DFT results

Pm-3m HoHg(111) on Ccce AuSn4(001) / r2SCAN+rVV10 / work of separation: 2.29 J/m² / shortest distance across: 2.91 Å / contact potential: -1.55 eV
BiPO4(0001) on hexagonal MoTe2(0001), coincidence cell 2 / r2SCAN+rVV10 / work of separation: 0.300 J/m² / shortest distance across: 3.09 Å / interface dipole: 0.448 eV
Fm-3m SrS(100) on Ia-3 Sc2O3(100) / r2SCAN+rVV10 / work of separation: 1.27 J/m² / shortest distance across: 2.36 Å / interface dipole: 0.862 eV
CaSO4(010) on Ag2BaSnS4(001) / r2SCAN+rVV10 / work of separation: 0.565 J/m² / shortest distance across: 2.75 Å / interface dipole: -0.0918 eV
ZnO(10-10) on GaS(0001) / r2SCAN+rVV10 / work of separation: 0.415 J/m² / shortest distance across: 3.05 Å / interface dipole: 0.451 eV
TiN(100) on NaScO2(10-14) / r2SCAN+rVV10 (remark: this method failed a lab check: work of separation) / work of separation: 0.565 J/m²
Pnnm RuP2(010) on Fm-3m RbI(110) / r2SCAN+rVV10 / work of separation: 0.506 J/m² / shortest distance across: 3.05 Å / interface dipole: 1.33 eV
TbMg(111) on cubic HfO2(111) / r2SCAN+rVV10 (remark: this method failed a lab check: work of separation) / work of separation: 1.25 J/m²
TaO2(110) on La2SiO5(010) / r2SCAN+rVV10 (remark: this method failed a lab check: work of separation) / work of separation: 1.45 J/m²
CuInSe2(110) on PbF2(110) / r2SCAN+rVV10 / work of separation: 0.627 J/m² / shortest distance across: 2.12 Å / interface dipole: 1.10 eV
Pd(001) coating on MgTiO3(0001) / r2SCAN+rVV10 (remark: this method failed a lab check: a work of adhesion's change between two substrates) / work of separation: 1.04 J/m² / work of adhesion (at most twice the metal's surface energy): 1.04 J/m² / contact angle: 120 degrees
HfB2(10-11) on ZrB2(10-11) / r2SCAN+rVV10 / work of separation: 6.57 J/m² / shortest distance across: 1.83 Å / contact potential: 0.214 eV
CuGaTe2(110) on RbN3(112) / r2SCAN+rVV10 / work of separation: 0.373 J/m² / shortest distance across: 2.05 Å / interface dipole: 2.32 eV
MgSiN2(010) on MgPdF6(01-12) / r2SCAN+rVV10 / work of separation: 2.36 J/m² / shortest distance across: 1.60 Å / interface dipole: -1.61 eV
ScPt3(100) on HfSi2(010) / r2SCAN+rVV10 / work of separation: 4.45 J/m² / shortest distance across: 2.33 Å / contact potential: 0.998 eV
La2TiO5(001) on Ga2AsP(100) [zincblende (110)] / r2SCAN+rVV10 / work of separation: 1.38 J/m² / shortest distance across: 1.87 Å / interface dipole: -2.21 eV
Pd(100) on Y2GeO5(20-1) / r2SCAN+rVV10 (remark: this method failed a lab check: work of separation) / work of separation: 1.22 J/m²
NdZn(110) on cubic CdS(110) / r2SCAN+rVV10 (remark: this method failed a lab check: work of separation) / work of separation: 1.73 J/m²
VH2(111) on Mg(0001) / r2SCAN+rVV10 / work of separation: 1.45 J/m² / shortest distance across: 1.95 Å / contact potential: 0.613 eV
Sr3Sn2O7(100) on ZnIn2Se4(001), coincidence cell 3 / r2SCAN+rVV10 / work of separation: 0.942 J/m² / shortest distance across: 2.04 Å / interface dipole: -1.97 eV
P63/mmc Ti3Al(0001) on Pm-3m ScPd3(111) / r2SCAN+rVV10 / work of separation: 4.45 J/m² / shortest distance across: 2.68 Å / contact potential: -0.108 eV
Cmcm TaB(010) on P42/mnm MnO2(100), fit 2 / r2SCAN+rVV10 (remark: this method failed a lab check: work of separation) / work of separation: 4.62 J/m²
SrSn(010) on Ga3PO7(11-20), coincidence cell 2 / r2SCAN+rVV10 (remark: this method failed a lab check: work of separation) / work of separation: 1.92 J/m²
Fm-3m NiO(100) on P-4m2 InGaP2(001) [zincblende (100)] / r2SCAN+rVV10 / work of separation: 1.12 J/m² / shortest distance across: 1.94 Å / interface dipole: -0.654 eV